Calculations on Cu on the Ni site in tetragonal Co3NiSi8 [I4/mmm, #139] (1 of 4 replaced) with DFT-r2SCAN yield a density of states within about 0.4 eV of the Fermi level of 0.220 states/eV per atom.
With PBE+D3(BJ), we obtain for a two-dimensional structure of trigonal palladium thiophosphate (Pd3P2S8) [P-3m1, #164] (1-layer) a cleavage energy of 0.44 J/m2.
With DFT (LDA), we obtain for the (010) surface of CoNiGeSi [Pmc21] (17.5 Å film) a work function of 4.64 eV.
Calculations on Zr on the Ta site in tetragonal TaMo4 [I4/m, #87] (1 of 5 replaced) with DFT (LDA) (remark: doubtful) yield a substitution energy of 0.38 eV.
With r2SCAN+D3(BJ), we obtain for a two-dimensional structure of trigonal MoSSe [P-3m1, #164] (5 ML) (remark: doubtful) an ionization energy of 4.90 eV.
With DFT-PBE, we obtain for Mg on the Al site (site 7 of 7) in rhombohedral Al7P2As5 [R3m, #160] (1 of 28 replaced) (remark: doubtful: the moment doesn't fit the electron count, so bands are partly filled on this k-mesh) a net spin moment of the cell of 0.556 μB and a largest spin moment on one atom of 0.064 μB.
With DFT (LDA), we obtain for the (10-10) surface of trigonal PtCuSn2 [P-3m1, #164] (14.2 Å thick layer) a density of states within about 0.2 eV of the Fermi level of 0.404 states/eV per atom.
Calculations on the (001) surface of orthorhombic Ti4NbN5 [Immm, #71] (15.0 Å thick layer) with DFT (LDA) (remark: doubtful: it includes the strain energy of another functional's geometry) yield a surface energy of 3.19 J/m2.